Simulation summary

Compound & Functional & Remark & Calculated Tauc band gap [eV] & Refractive index at 633 nm \\
\hline
Ta$_{0.5}$Ti$_{0.3}$Pb$_{0.2}$O$_{2.05}$ glass & r2SCAN with HSE06's shift & a learned potential made the glass & 4.08 & 2.248 \\
amorphous Si71B21Ca8 oxide & r2SCAN with HSE06's shift & a learned potential made the glass & 7.26 & 1.482 \\
Ga$_{0.5}$Si$_{0.3}$W$_{0.2}$O$_{1.95}$ glass & r2SCAN with HSE06's shift & a learned potential made the glass & 4.53 & 1.710 \\
Zn$_{0.55}$Si$_{0.28}$W$_{0.17}$O$_{1.62}$ glass & r2SCAN with HSE06's shift & a learned potential made the glass & 4.33 & 1.828 \\